Computed values

Within PBE+U, Mn3Na2Ge5O14 in #2 is found to have a net magnetic moment of 0.21 μB/atom.
Na5In3O4 in #139 was studied in optB88-vdW, where its volume equals 17.4 Å³/atom.
Au3Pd2 in #123 was studied in GGA-PBE (remark: doubtful), where its density of states within about 0.2 eV of the Fermi level equals 0.448 states/eV per atom.
Within r²SCAN, Al6TaTi in #123 (biaxially strained by -0.5% in the (001) plane) is found to have a density of states within about 0.2 eV of the Fermi level of 0.252 states/eV per atom.
Pb2ZrTiO6 in Amm2 (-2% uniaxial strain along [010]) was studied in PET-OMat-S (machine-learned potential), where its energy relative to the unstrained cell equals 2.046 meV/atom and its uniaxial stress, positive in tension equals -2.020 GPa.
Within GGA-PBE, HfTi5CN5 in #8 is found to have a lattice constant a of 13.37 Å, a lattice constant b of 3.052 Å, a lattice constant c of 6.101 Å, a density of 6.850 g/cm³, a mean distance to the nearest neighbour of 2.111 Å and a β of the conventional cell of 103.2 °.
SnZrCa2O6 in #25 was studied in GGA-PBE, where its formation energy equals -2.66 eV/atom.
α-Zr in #194 (+1% [0001] uniaxial strain) was studied in GGA-PBEsol (remark: without LO-TO splitting), where its highest zone-center phonon frequency equals 159 cm-1.
Zn5S4Se in #160 (+1% [0001] uniaxial strain) was studied in GGA-PBEsol, where its energy relative to the unstrained cell equals 0.655 meV/atom and its uniaxial stress, positive in tension equals 1.185 GPa.
CrVTiN3 in #156 (cell parameters taken from TiVMoN3) was studied in GGA-PBE, where its density of states within about 0.2 eV of the Fermi level equals 0.521 states/eV per atom, its spin polarisation near the Fermi level equals -0.49 % and its largest spin moment on one atom equals 2.523 μB.
Within TPSS, Rb2S3 in #36 (cell parameters taken from K2S3) (remark: doubtful) is found to have a hole mass (harmonic mean over directions) of 2.509 m_e.
Within PET-MAD-S 1.6 (machine-learned potential), SiGe in #51 (+3.6% [001] uniaxial strain) is found to have a lowest optical phonon at the zone centre (negative if imaginary) of 116.7 cm⁻¹.
Within MACE-MPA-0 (machine-learned potential), γ-TiH in P42/mmc (+1.2% biaxial strain in the (001) plane) (remark: without LO-TO splitting) is found to have a highest zone-center phonon frequency of 1415 cm-1.
Within HSE03, RuHfBa2O6 in #123 (biaxially strained by -1.6% in the (001) plane) (remark: not the ground state; doubtful: the run may have ended in a false, metastable or unconverged electronic or spin state) is found to have a largest spin moment on one atom of 0.091 μB.
tetragonal BaO2 in #139 (biaxially strained by +1% in the (110) plane) was studied in GGA-PBE, where its lattice constant a equals 3.842 Å, its lattice constant c equals 6.992 Å, its density equals 5.450 g/cm³, its mean distance to the nearest neighbour equals 1.916 Å, its shortest distance from Ba to its first shell of neighbours equals 2.745 Å and its longest distance from Ba to its first shell of neighbours equals 2.839 Å. Measurements on unstrained BaO2 (tetragonal CaC2 type, I4/mmm) find a = 3.815, c = 6.851 Å (298 K). Measurements on unstrained BaO2 (tetragonal, I4/mmm) find a density of 5.43 g/cm³.
VSe in P63/mmc was studied in WC (remark: not the ground state), where its calculated band gap equals 0.00 eV.
Nb3TaP4 in #25 (biaxially strained by +1.2% in the (010) plane) was studied in GGA-PBEsol (remark: doubtful: the k-mesh, or the interpolation on it, may be too coarse), where its density of states within about 0.2 eV of the Fermi level equals 0.125 states/eV per atom.
Within HSE, Sr2HfSiO6 in Fm-3m is found to have a calculated band gap of 5.93 eV.
Nb2TaK3O9 in #99 was studied in LDA, where its calculated band gap equals 1.34 eV.
Within optB86b-vdW, Ta2O5 in #12 is found to have a mean electron effective mass of 0.75 m_e.
A 2D slab of SnTiS4 (both in-plane lattice constants changed by +2.4%) was studied in PW91, where its energy relative to the unstrained cell equals 10.29 meV/atom and its mean in-plane stress, positive in tension equals 1.755 N/m.
Al4Ga4NP7 in #8 ([001], [010] shear strain component = +1.2%) was studied in LDA, where its calculated band gap equals 0.21 eV.
HfSi3O8 in #156 was studied in LDA, where its volume equals 19.5 Å³/atom.
Within GGA-PBEsol, HgCd2SeTe2 in #119 is found to have a bulk modulus of 45 GPa.